Formula & Space group & experiment & Theory & Result \\
\hline
Li2ZnMo2N4 & P-3m1 & - & hybrid DFT (HSE06) & calculated electronic band gap 1.17 eV \\
LaPd3B & Pm-3m & - & DFT (r2SCAN) & D_calc 9.20 g/cm^3; energy above the convex hull of competing phases 174 meV per atom; cohesion energy 5.04 eV per atom; N(E_F) 0.79 per eV per atom \\
CsZnCl3 & Amm2 & - & DFT (r2SCAN) & ΔE_f -1.78 eV per atom \\
ZnV2TeO8 & P-4 & - & DFT (r2SCAN) & D_calc 3.48 g/cm^3; energy above the convex hull of competing phases 36 meV per atom; cohesion energy 4.96 eV per atom \\
K2LaO(AsO4) & Ima2 & - & DFT (r2SCAN) & ΔE_f -2.32 eV per atom \\
AlTaO4 (aluminum tantalate) & P-421m & - & DFT (r2SCAN) & ΔE_f -3.17 eV per atom \\
Al5C3N & P63mc & - & DFT (r2SCAN) & total magnetic moment per atom 0.00 Bohr magnetons per atom \\
Tl2Te3 (dithallium tritelluride) & C2/c & Tl2Te3 (monoclinic, Cc): density 7.988 g/cm³ (X-ray density, X-ray diffraction) & DFT (r2SCAN) & D_calc 7.55 g/cm^3; energy above the convex hull of competing phases -6 meV per atom; cohesion energy 2.43 eV per atom \\
alpha-strontium pyrophosphate & - & - & hybrid DFT (HSE06) & calculated electronic band gap 6.99 eV \\
coccinite (mercuric iodide) & - & - & DFT (r2SCAN) & ε_∞ (r2SCAN) 5.69 \\
Ru2VGa & I4/mmm & - & DFT (r2SCAN) & volume per atom 13.3 Å³ per atom \\
Cs2AgYCl6 & Fm-3m & - & hybrid DFT (HSE06) & calculated electronic band gap 5.42 eV \\
Ba2SbTe2F3 & P3m1 & - & r²SCAN+rVV10 & total magnetic moment per atom 0.00 Bohr magnetons per atom \\
ilmenite sodium bismuthate & R-3 & - & DFT (r2SCAN) & total magnetic moment per atom 0.00 Bohr magnetons per atom \\
LuRh3 & Pm-3m & - & r²SCAN+rVV10 & D_calc 12.97 g/cm^3; energy above the convex hull of competing phases 7 meV per atom; cohesion energy 6.10 eV per atom; N(E_F) 0.90 per eV per atom \\
Hg4BClF3 & Pm & - & r²SCAN+rVV10 & total magnetic moment per atom 0.00 Bohr magnetons per atom \\